DFT results

[ωB97X-D3(BJ)] RhCl(CO)₂···CH₃OH precursor complex on the gas-phase oxidative-addition pathway to RhH(CH₃O)Cl(CO)₂, spin singlet: entropy with respect to the infinitely separated reactants (298 K, 1 bar) = -162.0 J/(mol K), Hirshfeld charge of the first reactant fragment = -0.16 e
[ωB97X-D3(BJ)] product complex of the gas-phase reaction HCl + Si(OH)3(Si(OH)3) → SiH(OH)3 + SiCl(OH)3, singlet; second reactant: a molecular model of an oxygen vacancy, which is an Si-Si bond; surface modeled: silica: entropy with respect to the infinitely separated reactants (298 K, 1 bar) = -136.2 J/(mol K), Hirshfeld charge of the first reactant fragment = -0.23 e
[ωB97X-D3(BJ)] prereaction complex for the ligand exchange MoO₂F₂(g) + AlCl₃(g) → MoO₂ClF(g) + AlCl₂F(g), spin singlet: entropy with respect to the infinitely separated reactants (298 K, 1 bar) = -165.0 J/(mol K), r(O–Al) for the extra bond linking the two reactants = 1.82 Å, O-Al MBO (additional reactant–reactant bond) = 0.70, Hirshfeld charge of the first reactant fragment = 0.07 e
[ωB97X-D3(BJ)] the product complex of the gas-phase reaction Ru(EtCp)(dmpd) + Si(NH2)4 → Ru(NHSi(NH2)3)(dmpd) + EtCpH, singlet; second reactant: a molecular model of an amino group; surface modeled: silicon nitride; EtCpH: 1-ethylcyclopentadiene, dmpd: 2,4-dimethylpentadienyl: entropy with respect to the infinitely separated reactants (298 K, 1 bar) = -194.7 J/(mol K), r(Ru–N) for the extra bond linking the two reactants = 2.15 Å, Ru-N MBO (additional reactant–reactant bond) = 0.51, Hirshfeld charge of the first reactant fragment = 0.13 e
[ωB97X-D3(BJ)] the reactant complex of the gas-phase ligand exchange In(CH3)3 + SiH3N(CH3)2 → In(N(CH3)2)(CH3)2 + SiH3CH3, singlet: entropy with respect to the infinitely separated reactants (298 K, 1 bar) = -191.0 J/(mol K), Hirshfeld charge of the first reactant fragment = -0.22 e
[ωB97X-D3(BJ)] WHF₅···BH₂F product complex formed by gas-phase ligand exchange between WF₆ and BH₃, spin singlet: entropy with respect to the infinitely separated reactants (298 K, 1 bar) = -128.0 J/(mol K), r(W–B) for the extra bond linking the two reactants = 2.48 Å, W-B MBO (additional reactant–reactant bond) = 0.39, r(W–H) for the extra bond linking the two reactants = 1.86 Å, W-H MBO (additional reactant–reactant bond) = 0.46, Hirshfeld charge of the first reactant fragment = -0.04 e
[ωB97X-D3(BJ)] intermediate in the gas-phase ligand-exchange reaction TiBr₄ + AlCl₃ → TiBr₃Cl + AlBrCl₂, spin multiplicity 1, containing both the breaking and the forming bonds: entropy with respect to the infinitely separated reactants (298 K, 1 bar) = -151.4 J/(mol K), Hirshfeld charge of the first reactant fragment = 0.11 e
[ωB97X-D3(BJ)] reactant complex of the gas-phase reaction Al(CH3CH(CH3)O)(CH3)2 + Si(OCH3)(OSiH3)3 → Al(OSi(OSiH3)3)(CH3CH(CH3)O)(CH3) + C2H6, singlet; second reactant: a molecular model of a methoxy group; surface modeled: silica: entropy with respect to the infinitely separated reactants (298 K, 1 bar) = -263.1 J/(mol K), Hirshfeld charge of the first reactant fragment = -0.18 e